DFT results

[transition-state theory on optB88-vdW//r2SCAN+rVV10 (no better than guessing on published processes)] bare Cu(111) against bare a-HfO2, initial uptake of (cyclopentadienyl)tris(dimethylamido)hafnium with no inhibitor, precursor at 10 Pa (remark: r2SCAN+rVV10 missed its lab check on sticking probabilities; first steps on ideal surfaces, not a film's selectivity; one patch of a glass that a learned potential made; this approach missed its lab check on selectivity; uptake on Cu(111) may be too high; uptake on bare HfO2 may be too high): lg of the Cu(111)/bare HfO2 uptake rate ratio at 150 °C = -0.1, lg of the Cu(111)/bare HfO2 uptake rate ratio at 250 °C = -0.8, lg of the Cu(111)/bare HfO2 uptake rate ratio at 350 °C = -1.6